DFT results

crystal	space group	method	calculated band gap [eV]	experiment
barium iodide (BaI2)	No. 225	r2SCAN meta-GGA	4.01	-
N2 Nb1 O2 Ta1	No. 2	DD-r2SCANH with spin-orbit coupling	2.87	-
B1 Cs1 Na2 O3	No. 59	HSE06 hybrid DFT	5.20	-
Cs2CdS2	Ibam	r2SCAN+rVV10	2.84	-
potassium magnesium telluride (K2MgTe2)	No. 72	r2SCAN+rVV10	2.96	-
potassium silver zirconium telluride (K2Ag2ZrTe4)	No. 21	HSE06 hybrid DFT	1.82	-
Hf1 I1 N1	No. 166	DD-r2SCANH with spin-orbit coupling	1.70	-
AcBO3	P21/m	r2SCAN meta-GGA	5.02	-
In1 O4 Sb1	No. 109	HSE06 hybrid DFT	1.93	-
CuTaTe2	P21/m	HSE06 hybrid DFT	0.00	-
Br1 Re3 Se4	No. 14	HSE06 hybrid DFT	2.14	-
Zn2SiO4 phase II	-	HSE06 hybrid DFT	4.74	Zn2SiO4 (willemite, R-3): band gap 5.4 eV
tantalum niobium carbide (Ta2NbC3)	No. 194	r2SCAN meta-GGA	0.00	-
Ba3Rh4Pb4 intermetallic	No. 139	DFT (PBE)	0.00	-
sodium calcium vanadium oxide (NaCaVO4)	No. 63	GW (G0W0 from r2SCAN)	6.45	-
magnesium indium selenide (MgIn2Se4)	No. 82	HSE06+D3	2.34	-